Computed values

compound  symmetry  case  functional  remark  maximum zone-center phonon frequency (no LO-TO splitting) [cm-1]
NbGe  F-43m, #216  -  DFT-PBEsol  without LO-TO splitting  260
NbO  Pm-3m, #221  (001) plane strained biaxially by -2%  DFT-PBE  without LO-TO splitting  565
L10 FePt  P4/mmm, #123  (001) plane strained biaxially by -0.5%  SevenNet-0 (machine-learned potential)  without LO-TO splitting  138
LaSi2TaO8  I-4m2, #119  at 2.5 gigapascals  DFT-PBEsol  without LO-TO splitting  1044
ordered AlP0.25As0.75  R3m, #160  lattice parameters set to Ga4PAs3 values  DFT-PBE  without LO-TO splitting  421
AgAl3  P4/mmm, #123  -  PET-OMAD-S (machine-learned potential)  without LO-TO splitting  292
ordered SnS0.5Se0.5  R-3m, #166  (11-20) plane strained biaxially by -0.5%  DFT-PBE  without LO-TO splitting  181
ordered BeS0.8Te0.2  I-4m2, #119  -  PET-MAD-S 1.6 (machine-learned potential)  without LO-TO splitting  634